Simulation summary

Crystal & Space group & System & Functional & Remark & Result \\
\hline
Cd4S3Te & Cm & - & vdW-DF3-opt1 & doubtful: the gap is so narrow that the bands may be inverted & harmonic average of the effective mass of holes over crystal directions 0.166 m0 \\
In3GaSe4 & Cm & sheet, 2 layers & r2SCAN+rVV10 & - & harmonic average of the effective mass of holes over crystal directions 2.921 m0 \\
triclinic GaPTe$_2$Se$_2$ & P1 & - & DFT-PBEsol & - & harmonic average of the effective mass of holes over crystal directions 0.255 m0; arithmetic mean of the Voigt and Reuss shear moduli 12.49 GPa; polycrystalline Young's modulus (Hill) 31.32 GPa; Poisson's ratio (Hill) 0.254; longitudinal sound velocity v$_l$ (polycrystalline) 2.740 km s⁻¹; speed of sound (shear waves, polycrystal) 1.574 km s⁻¹ \\
SrPbSn2O6 & I-42m & - & DFT-PBEsol & - & harmonic average of the effective mass of holes over crystal directions 1.342 m0; highest Γ-point phonon frequency of the simulation cell 732.1 cm-1 \\
tetragonal BaSrMgS$_2$I$_2$ & I4mm & - & PBEsol+D3 & - & harmonic average of the effective mass of holes over crystal directions 0.780 m0; arithmetic mean of the Voigt and Reuss shear moduli 22.22 GPa; polycrystalline Young's modulus (Hill) 57.06 GPa; highest Γ-point phonon frequency of the simulation cell 414.4 cm-1; Poisson's ratio (Hill) 0.284; longitudinal sound velocity v$_l$ (polycrystalline) 3.983 km s⁻¹ \\
tetragonal Na$_2$BeGeSe$_4$ & I$\bar{4}$ & - & DFT-PBEsol & - & harmonic average of the effective mass of holes over crystal directions 0.468 m0; C$_{11}$ 71.75 GPa; C$_{12}$ 26.10 GPa; C$_{13}$ 27.19 GPa; C$_{33}$ 28.72 GPa; C$_{44}$ 18.67 GPa \\
rhombohedral Ge$_2$SeTe & R3m & - & rev-vdW-DF2 & doubtful: the gap is so narrow that the bands may be inverted & harmonic average of the effective mass of holes over crystal directions 0.301 m0 \\
triclinic GaS$_2$ & P$\bar{1}$ & 2D sheet, 2L & vdW-DF-cx & - & harmonic average of the effective mass of holes over crystal directions 2.185 m0 \\
orthorhombic BaTaNO$_2$ & Imma & - & DFT (r2SCAN) & - & harmonic average of the effective mass of holes over crystal directions 0.334 m0; median photon energy hν for optical transitions 5.503 eV \\
rhombohedral CsRbI$_2$Cl$_{12}$ & R$\bar{3}$m & - & AM05 & - & harmonic average of the effective mass of holes over crystal directions 0.963 m0; arithmetic mean of the Voigt and Reuss shear moduli 2.45 GPa; polycrystalline Young's modulus (Hill) 6.54 GPa; C$_{11}$ 8.10 GPa; C$_{12}$ 4.05 GPa; C$_{13}$ 4.44 GPa \\
monoclinic MgCd$_3$Hg$_4$Se$_8$ & C2 & - & DFT (r2SCAN) & - & harmonic average of the effective mass of holes over crystal directions 0.714 m0 \\
monoclinic ZrSn$_2$PtSe$_8$ & C2 & 2D sheet, 2L & BEEF-vdW & - & harmonic average of the effective mass of holes over crystal directions 0.546 m0 \\
ZnHg3V4O14 & C2 & - & DFT-PBEsol & doubtful & harmonic average of the effective mass of holes over crystal directions 2.751 m0 \\
monoclinic TlHfS$_2$Cl & P2$_1$/m & - & DFT (r2SCAN) & doubtful & harmonic average of the effective mass of holes over crystal directions 1.132 m0 \\
orthorhombic inverse perovskite Sr$_3$SiO & - & - & DFT (r2SCAN) & - & harmonic average of the effective mass of holes over crystal directions 0.208 m0 \\
cubic KAg$_3$ZrS$_4$ & P$\bar{4}$3m & - & DFT (LDA) & - & harmonic average of the effective mass of holes over crystal directions 0.717 m0 \\
tetragonal CsRbCaCl$_4$ & I4mm & - & DFT-PBEsol & - & harmonic average of the effective mass of holes over crystal directions 2.737 m0; arithmetic mean of the Voigt and Reuss shear moduli 7.97 GPa; polycrystalline Young's modulus (Hill) 21.15 GPa; C$_{11}$ 46.31 GPa; C$_{12}$ 5.68 GPa \\
tetragonal Ag$_3$Ga$_2$AlSe$_6$ & I$\bar{4}$ & - & DFT (r2SCAN) & - & harmonic average of the effective mass of holes over crystal directions 0.336 m0 \\
Ca2MgTe2S & Immm & - & DFT-PBEsol & - & harmonic average of the effective mass of holes over crystal directions 0.625 m0; median photon energy hν for optical transitions 4.856 eV \\
monoclinic Mg$_3$Cd$_3$SSe$_5$ & Cm & - & HLE17 & - & harmonic average of the effective mass of holes over crystal directions 0.612 m0 \\
orthorhombic Pb$_6$Te$_3$Se$_2$S & Pmm2 & - & HISS & doubtful & harmonic average of the effective mass of holes over crystal directions 0.117 m0 \\
monoclinic Ba$_8$N$_4$BrClI$_2$ & P2/m & - & DFT (r2SCAN) & doubtful & harmonic average of the effective mass of holes over crystal directions 1.644 m0 \\
monoclinic In$_2$Ga$_4$Te$_5$Se & Cm & 2D sheet, 1-layer & DFT (LDA) & - & harmonic average of the effective mass of holes over crystal directions 0.341 m0 \\
monoclinic Sr$_2$Ta$_2$O$_7$ & C2/m & - & vdW-DF3-opt1 & doubtful & harmonic average of the effective mass of holes over crystal directions 1.722 m0 \\
CaMgSbI & R-3m & sheet, 1 layer & r2SCAN+D3(BJ) & - & harmonic average of the effective mass of holes over crystal directions 0.322 m0 \\
ZrBrCl & R3m & - & r2SCAN+D3(BJ) & - & harmonic average of the effective mass of holes over crystal directions 0.663 m0 \\
In2AlGaSe3Te & Pm & - & rev-vdW-DF2 & - & harmonic average of the effective mass of holes over crystal directions 0.185 m0; arithmetic mean of the Voigt and Reuss shear moduli 15.07 GPa; polycrystalline Young's modulus (Hill) 37.55 GPa; highest Γ-point phonon frequency of the simulation cell 337.4 cm-1; In$_2$Ga$_2$Se$_3$Te–In$_2$Al$_2$Se$_3$Te mixing energy (Pm endmembers as reference) -3.411 meV atom⁻¹; Poisson's ratio (Hill) 0.245 \\
SnGeS2Se2 & Cm & - & DFT (LDA) & doubtful: differences from other cells or methods may come from unequal k-meshes, smearings or other settings & harmonic average of the effective mass of holes over crystal directions 0.534 m0 \\
monoclinic Si$_2$OSe$_3$ & C2/m & - & rVV10 & - & harmonic average of the effective mass of holes over crystal directions 1.702 m0 \\
orthorhombic AcBr$_2$I & Cmcm & - & r2SCAN+SOC & - & harmonic average of the effective mass of holes over crystal directions 0.735 m0 \\
scheelite-type LuVO$_4$ & I4$_1$/a & - & DFT-PBEsol & - & harmonic average of the effective mass of holes over crystal directions 1.998 m0 \\
monoclinic Sb$_2$STe$_2$ & Pm & 2D sheet, 2L & rVV10 & doubtful & harmonic average of the effective mass of holes over crystal directions 2.161 m0 \\